DFT results

| compound | system | functional | remark | ¹⁷O quadrupole coupling C_Q (eQV_zz/h) [MHz] |
|---|---|---|---|---|
| amorphous InGaZnO<sub>4</sub> | O atom (bonded to 1 In, 1 Ga and 3 Zn; 3.32 Å from the defect) at an O vacancy (charge +2; the missing O was bonded to 1 Ga and 3 Zn; nearest metals Zn at 2.1 Å, Zn at 2.6 Å, Zn at 2.7 Å, Ga at 2.9 Å and In at 3.5 Å) | HSE06 on r2SCAN geometries | such values missed their lab check; a learned potential made the glass | -3.66 |